First-principles data

low-density amorphous InGaZnO<sub>4</sub> (5.24 g/cm³), Ga atom (bonded to 5 O; 3.40 Å from the defect) at an O vacancy (charge +2; the missing O was bonded to 2 In and 2 Zn; nearest metals In at 2.4 Å, Zn at 2.4 Å, Zn at 2.5 Å, In at 2.7 Å and Ga at 3.4 Å) | r2SCAN (remark: such values missed their lab check; a learned potential made the glass) | quadrupole coupling C_Q of ⁷¹Ga: 12.3 MHz | field-gradient asymmetry η: 0.41